DFT results

At the r2SCAN level, ordered Sn-for-C substitution (1 per 16 C sites) in C (carbon) [Fd-3m] (neutral C15Sn cell of symmetry F-43m, in tension along [111], other stresses relaxed) shows a separation of the neighboring carbon atoms pulled apart most under tensile loading to 5.6% strain of 1.968 Å, a separation of the neighboring carbon atoms pulled apart most under tensile loading to 6.2% strain of 2.009 Å and a separation of the neighboring carbon atoms pulled apart most under tensile loading to 7.5% strain of 2.099 Å.